LiMg2Pt5 [No. 139] by r²SCAN → ρλ product along the least favorable axis 10.6 ×10⁻¹⁶ Ω m²
Cu5Ag [No. 65] by r²SCAN → ρλ product along the least favorable axis 7.94 ×10⁻¹⁶ Ω m²
ZrPdSn [No. 62] by r²SCAN → ρλ product along the least favorable axis 220 ×10⁻¹⁶ Ω m²
Ni2In2Ga [Immm] by r²SCAN → ρλ product along the least favorable axis 13.7 ×10⁻¹⁶ Ω m²
Y4ZrPd15 [No. 123] by r²SCAN → ρλ product along the least favorable axis 22.8 ×10⁻¹⁶ Ω m²
ZrPd3 [No. 194] by r²SCAN → ρλ product along the least favorable axis 31.2 ×10⁻¹⁶ Ω m²
La3Si5 [No. 63] by r²SCAN → ρλ product along the least favorable axis 31.0 ×10⁻¹⁶ Ω m²
FeNi2GaN [No. 123] by r²SCAN → ρλ product along the least favorable axis 27.7 ×10⁻¹⁶ Ω m², transport spin polarization 23 %
Ni4PtSn [No. 191] by r²SCAN → ρλ product along the least favorable axis 9.61 ×10⁻¹⁶ Ω m², transport spin polarization 31 %
GaAl5 [No. 65] by r²SCAN → ρλ product along the least favorable axis 6.45 ×10⁻¹⁶ Ω m²
ScPd5Sn [No. 123] by r²SCAN → ρλ product along the least favorable axis 22.4 ×10⁻¹⁶ Ω m²
Mg4Ag3Bi [R-3m] by r²SCAN → ρλ product along the least favorable axis 15.3 ×10⁻¹⁶ Ω m²